First-principles data

Compound	System	Functional	Remark	Elastic constant C44 [GPa]	Elastic constant C55 [GPa]	Elastic constant C66 [GPa]
polar orthorhombic (Pca21) Hf₀.₅Zr₀.₅O₂ with Ba on 3.12% of the cation sites and compensating vacancies on 1.56% of the O sites	biaxially strained (-3%) (111) film, one Zr₁₆Hf₁₅BaO₆₃ special quasi-random supercell, monodomain state, direction 1 the long axis and direction 3 the polar axis, with P measured from fluorite	PBEsol	not checked against measurements	85	91	122
polar orthorhombic (Pca21) HfO2 with Be on 3.12% of the cation sites and compensating vacancies on 1.56% of the O sites	(001) film at 0% biaxial strain, one quasi-random Hf31BeO63 cell, single domain, axis 1 the long one and 3 along the polarization as counted from fluorite	PBEsol	not checked against measurements	85	81	121
polar Pca2₁ orthorhombic Hf₀.₅Zr₀.₅O₂	biaxially strained (-2%) (011) film, one Hf₁₆Zr₁₆O₆₄ special quasi-random supercell, monodomain state, direction 1 the long axis and direction 3 the polar axis, with P measured from fluorite	LDA	not checked against measurements	90	105	147
polar orthorhombic ZrO₂ (No. 29) with Y on 12.5% of cation sites, filling adjacent cation planes perpendicular to the b axis one after another, and compensating vacancies on 3.12% of O sites	fully relaxed (zero stress), Zr₂₈Y₄O₆₂ supercell, single ferroelectric domain, Voigt axes 1 ∥ long lattice vector and 3 ∥ P counted from fluorite	LDA	not checked against measurements; the polar phase is strongly distorted	59	47	86
charge-compensated Gd/Ga co-doped polar orthorhombic ZrO₂ (Pca2_1) with Gd on 6.25% and Ga on 6.25% of cation sites and vacancies on 3.12% of O sites	unstressed, one Zr₂₈Gd₂Ga₂O₆₂ special quasi-random structure, single-domain, long axis labelled 1, positive 3 along the polarization relative to the fluorite parent phase	PBEsol	not checked against measurements	64	48	79
Ge-doped polar orthorhombic Hf₀.₅Zr₀.₅O₂ (Pca2₁) with Ge on 9.38% of cation sites	unstressed, one Zr₁₅Hf₁₄Ge₃O₆₄ special quasi-random structure, single-domain, long axis labelled 1, positive 3 along the polarization relative to the fluorite parent phase	HSE06	not checked against measurements; the polar phase is strongly distorted	78	20	89
HfO₂:(Gd,Nb) in the polar Pca2₁ phase, on 6.25% and 6.25% of cation sites respectively	unstressed, one Hf₂₈Gd₂Nb₂O₆₄ special quasi-random structure, single-domain, long axis labelled 1, positive 3 along the polarization relative to the fluorite parent phase	HSE06	not checked against measurements	94	84	126
polar orthorhombic (Pca2_1) HfO₂, Si on 6.25% of cation sites, uncompensated O vacancies on 1.56% of O sites	unstressed, one Hf₃₀Si₂O₆₃ special quasi-random structure, single-domain, long axis labelled 1, positive 3 along the polarization relative to the fluorite parent phase	LDA	not checked against measurements	91	73	117
polar orthorhombic (Pca21) ZrO₂ with Tm on 18.8% of the cation sites and compensating vacancies on 4.69% of the O sites	unstressed, one Zr₂₆Tm₆O₆₁ special quasi-random structure, single-domain, long axis labelled 1, positive 3 along the polarization relative to the fluorite parent phase	LDA	not checked against measurements; the polar phase is strongly distorted	62	63	76
polar orthorhombic (Pca21) ZrO2 with Gd on 3.12% of the cation sites and Ta on 3.12% of the cation sites	stress-free, one quasi-random Zr30GdTaO64 cell, single domain, axis 1 the long one and 3 along the polarization as counted from fluorite	HSE06	not checked against measurements	88	80	119
polar Pca2₁ orthorhombic HfO₂	(101)-oriented film, ε = -2% (biaxial), monodomain, x1 along the long cell axis, x3 along P referenced to fluorite	PBEsol	not checked against measurements	97	101	146
cation–anion codoped Pca2₁ ZrO₂ (Ta on 12.5% of cation sites, N on 6.25% of anion sites)	unstressed, one Zr₂₈Ta₄O₆₀N₄ special quasi-random structure, single-domain, long axis labelled 1, positive 3 along the polarization relative to the fluorite parent phase	r2SCAN+rVV10	not checked against measurements	88	90	126
polar orthorhombic (Pca21) Hf₀.₂₅Zr₀.₇₅O₂ with Sc on 6.25% of the cation sites and compensating vacancies on 1.56% of the O sites	unstressed, one Zr₂₃Hf₇Sc₂O₆₃ special quasi-random structure, single-domain, long axis labelled 1, positive 3 along the polarization relative to the fluorite parent phase	LDA	not checked against measurements	82	87	121
polar orthorhombic (Pca21) HfO₂ with Sr on 3.12% of the cation sites and compensating vacancies on 1.56% of the O sites	biaxially strained (-1%) (001) film, one Hf₃₁SrO₆₃ special quasi-random supercell, monodomain state, direction 1 the long axis and direction 3 the polar axis, with P measured from fluorite	r2SCAN+rVV10	not checked against measurements	97	97	136
polar orthorhombic (Pca21) Hf₀.₅Zr₀.₅O₂ with Y on 18.8% of the cation sites and compensating vacancies on 4.69% of the O sites	unstressed, one Hf₁₃Zr₁₃Y₆O₆₁ special quasi-random structure, single-domain, long axis labelled 1, positive 3 along the polarization relative to the fluorite parent phase	r2SCAN+rVV10	not checked against measurements; the polar phase is strongly distorted; a more distorted form of the stress-free polar phase is lower	72	64	88
polar orthorhombic (Pca21) Hf0.5Zr0.5O2 with Ta on 6.25% of the cation sites and N on 3.12% of the anion sites	stress-free, one quasi-random Hf15Zr15Ta2O62N2 cell, single domain, axis 1 the long one and 3 along the polarization as counted from fluorite	HSE06	not checked against measurements	94	86	128